RbK2LaBr6 (R3) / LDA / formation energy from the elements -2.09 eV per atom
MgMoBr6 (R-3, No. 148) / PBEsol / formation energy from the elements -0.96 eV per atom
Pd2Au (I4/mmm) / HSE06 / formation energy from the elements -0.07 eV per atom
FeRu3 (C2/m) / PBEsol (remark: not the ground state) / formation energy from the elements 0.15 eV per atom
ZnHg3S4 (Amm2, No. 38) / r2SCAN / formation energy from the elements -0.36 eV per atom
In3GaSb4 (R-3m, No. 166) / r2SCAN / formation energy from the elements -0.01 eV per atom
YGaO3 (Pcca, No. 54) / PBEsol / formation energy from the elements -2.75 eV per atom
Cu2ZrP2 (P-3m1, No. 164) / HSE06 / formation energy from the elements -0.78 eV per atom
BeLi2SiTe4 (I-4, No. 82) / PET-OMat-S (machine-learned potential) / formation energy from the elements -0.52 eV per atom
wurtzite BAs / MS-PBEl / formation energy from the elements -0.08 eV per atom
BiNbO4 (I41/a, No. 88) / LDA (remark: doubtful: it includes the strain energy of another functional's geometry) / formation energy from the elements -2.47 eV per atom
Ga2Al2BAs5 (R3m, No. 160) / MS0 (remark: doubtful: it includes the strain energy of another functional's geometry) / formation energy from the elements -0.29 eV per atom